{"formula": "amorphous SiO2 carrying chemisorbed O-Co(CO)2* (from CoCp(CO)2 + O-H*, CpH eliminated), 4.1 OH per nm²", "case": "H2 adsorbed, 10 Pa gas pressure, 1.45 nm² cell", "xc": "transition-state theory on optB88-vdW//r2SCAN+rVV10", "remark": "not checked against measurements; one patch of a glass that a learned potential made; the precursor's own reaction is doubtful; the slab has a lower form", "log10(θ) at adsorption-desorption equilibrium for the intact molecule, 250 °C, reactions ignored": -7.0}
{"formula": "H-covered Ru(0001) (1 ML, fcc sites)", "case": "reaction Ru(tmm)(CO)3 → Ru(tmm)(CO)2* + CO* (Ru(tmm)(CO)3 = tricarbonyl(trimethylenemethane)ruthenium), in-plane cell area 1.01 nm²", "xc": "r2SCAN+rVV10", "remark": "not checked against measurements", "reaction energy to the adsorbed products, relative to the separated reactants [eV]": -0.35}
{"formula": "clean W(110)", "case": "reaction Mo(cht)(CO)3 → C10H7MoO3* + H* (by C-H scission; Mo(cht)(CO)3 = tricarbonyl(cycloheptatriene)molybdenum) at a full inhibitor layer of ethanol (bound by EtOH → C2H5O* + ½ H2; 6.7 per nm²), in-plane cell area 1.48 nm²", "xc": "optB88-vdW//r2SCAN+rVV10", "remark": "not checked against measurements; a product has no bond to the surface, and might desorb; the inhibitors move aside, over an unknown barrier", "reaction energy to the adsorbed products, relative to the separated reactants [eV]": 0.25}
{"formula": "clean Cu(111)", "case": "reaction HfCp(NMe2)3 → Hf(C5H5)(NMe2)2* + NMe2* (HfCp(NMe2)3 = (cyclopentadienyl)tris(dimethylamido)hafnium) at a full inhibitor layer of thiophene (bound by thiophene → C4H3S* + ½ H2; 4.7 per nm²), less one molecule per cell,, in-plane cell area 1.48 nm²", "xc": "rev-vdW-DF2//r2SCAN+rVV10", "remark": "not checked against measurements; a surface atom is drawn up, over an unknown barrier; the inhibitors move aside, over an unknown barrier", "reaction energy to the adsorbed products, relative to the separated reactants [eV]": 1.19}